First-principles data

- gaseous ZnMe(NC4H8), name: methyl(pyrrolidino)zinc: G0W0@ωB97X-D3(BJ)//ωB97X-D3(BJ) (remark: not checked against measurements) BE of occupied level 20 (levels counted from the highest, degeneracies grouped) 22.8 eV, BE of occupied level 21 (levels counted from the highest, degeneracies grouped) 23.4 eV, BE of occupied level 22 (levels counted from the highest, degeneracies grouped) 27.4 eV
- gaseous SiF3(NHtBu), name: (tert-butylamino)trifluorosilane: G0W0@ωB97X-D3(BJ)//ωB97X-D3(BJ) (remark: not checked against measurements) BE of occupied level 20 (levels counted from the highest, degeneracies grouped) 22.9 eV, BE of occupied level 21 (levels counted from the highest, degeneracies grouped) 25.0 eV, BE of occupied level 22 (levels counted from the highest, degeneracies grouped) 28.4 eV, BE of occupied level 23 (levels counted from the highest, degeneracies grouped) 37.4 eV, BE of occupied level 24 (levels counted from the highest, degeneracies grouped) 38.2 eV
- gaseous InMe2Ph, name: dimethyl(phenyl)indium: G0W0@ωB97X-D3(BJ)//ωB97X-D3(BJ) (remark: not checked against measurements) BE of occupied level 20 (levels counted from the highest, degeneracies grouped) 26.0 eV
- gaseous SnCl3(OPh), name: trichloro(phenoxo)tin: G0W0@ωB97X-D3(BJ)//ωB97X-D3(BJ) (remark: not checked against measurements) BE of occupied level 20 (levels counted from the highest, degeneracies grouped) 26.4 eV, BE of occupied level 21 (levels counted from the highest, degeneracies grouped) 31.3 eV